γ-polytype InSe (R3m) where Sn occupies 2% of the In sites, dopant density 3.4 × 10²⁰ cm⁻³, bulk layered crystal, periodic array of neutral dopants, site beside 3 Se and 1 In (in its layer's upper half, along z), at the undoped r2SCAN+rVV10 lattice, site symmetry m, no spin-orbit coupling; TASK on r²SCAN+rVV10 geometries (remark: not checked against measurements; another form is close in energy, and other methods may prefer it); host-core-aligned shift of the valence band maximum (VBM) with doping -0.012 eV; spectral weight retained by the valence band edge 99 %; fraction of the valence band edge state on tin 0.4 %; difference in valence band edge energy between spin channels (minority minus majority) 0.008 eV; shift of the conduction band minimum on doping, referenced to the host atomic cores -0.035 eV; Bloch spectral weight of the CB edge 69 %
AlN (P63mc) with Tl on 2.78% of the Al sites (1.3×10²¹ cm⁻³), periodic array of neutral dopants, at the undoped r2SCAN lattice, no spin-orbit coupling; HSE06 on r²SCAN geometries (remark: not checked against measurements); host-core-aligned shift of the valence band maximum (VBM) with doping 0.045 eV; spectral weight retained by the valence band edge 82 %; fraction of the valence band edge state on thallium 3.7 %; shift of the conduction band minimum on doping, referenced to the host atomic cores -0.633 eV; Bloch spectral weight of the CB edge 63 %; percentage contribution of thallium to the conduction band minimum (CBM) 28 %
InGaZnO4 (R3m) with Ge on 4% of the Ga sites (4.9×10²⁰ cm⁻³), crystal with Ga and Zn in separate layers, periodic array of neutral dopants, at the undoped r2SCAN lattice, no spin-orbit coupling; r²SCAN (remark: not checked against measurements); host-core-aligned shift of the valence band maximum (VBM) with doping -0.017 eV; spectral weight retained by the valence band edge 97 %; fraction of the valence band edge state on germanium 0.0 %; shift of the conduction band minimum on doping, referenced to the host atomic cores -0.059 eV; Bloch spectral weight of the CB edge 99 %; percentage contribution of germanium to the conduction band minimum (CBM) 1.4 %
ZnO (P63mc) with Sr on 1.39% of the Zn sites (5.9×10²⁰ cm⁻³), periodic array of neutral dopants, at the undoped r2SCAN lattice, no spin-orbit coupling; TASK on r²SCAN geometries (remark: not checked against measurements); host-core-aligned shift of the valence band maximum (VBM) with doping 0.009 eV; spectral weight retained by the valence band edge 96 %; fraction of the valence band edge state on strontium 0.1 %; shift of the conduction band minimum on doping, referenced to the host atomic cores 0.050 eV; Bloch spectral weight of the CB edge 97 %; percentage contribution of strontium to the conduction band minimum (CBM) 0.3 %
Ga-doped MgZnO2 (Pmc2₁), 6.25% Ga_Mg, 1.3×10²¹ cm⁻³, ordered alloy, periodic array of neutral dopants, at the undoped r2SCAN lattice, no spin-orbit coupling; TASK on r²SCAN geometries (remark: not checked against measurements); host-core-aligned shift of the valence band maximum (VBM) with doping -0.038 eV; spectral weight retained by the valence band edge 97 %; fraction of the valence band edge state on gallium 0.2 %; shift of the conduction band minimum on doping, referenced to the host atomic cores -0.256 eV; Bloch spectral weight of the CB edge 96 %; percentage contribution of gallium to the conduction band minimum (CBM) 4.7 %
ZnO (space group P6_3mc) doped with 5.9×10²⁰ cm⁻³ of Mn replacing 1.39% of the Zn atoms, periodic array of neutral dopants, at the undoped r2SCAN lattice, no spin-orbit coupling; TASK on r²SCAN geometries (remark: not checked against measurements); host-core-aligned shift of the valence band maximum (VBM) with doping -0.034 eV; spectral weight retained by the valence band edge 86 %; fraction of the valence band edge state on manganese 1.2 %; difference in valence band edge energy between spin channels (minority minus majority) 0.039 eV; shift of the conduction band minimum on doping, referenced to the host atomic cores 0.019 eV; Bloch spectral weight of the CB edge 99 %
diamond (Fd-3m) with Sn on 1.56% of the C sites (2.8×10²¹ cm⁻³), periodic array of neutral dopants, at the undoped r2SCAN lattice, no spin-orbit coupling; HSE06 on r²SCAN geometries (remark: not checked against measurements); host-core-aligned shift of the valence band maximum (VBM) with doping 0.536 eV; spectral weight retained by the valence band edge 65 %; fraction of the valence band edge state on tin 14 %; shift of the conduction band minimum on doping, referenced to the host atomic cores -0.041 eV; Bloch spectral weight of the CB edge 92 %; percentage contribution of tin to the conduction band minimum (CBM) 4.5 %
Sn-doped MgZnO2 (Pmc2₁), 6.25% Sn_Mg, 1.3×10²¹ cm⁻³, ordered alloy, periodic array of neutral dopants, at the undoped r2SCAN lattice, no spin-orbit coupling; LAK on r²SCAN geometries (remark: not checked against measurements); host-core-aligned shift of the valence band maximum (VBM) with doping -0.011 eV; spectral weight retained by the valence band edge 90 %; fraction of the valence band edge state on tin 0.1 %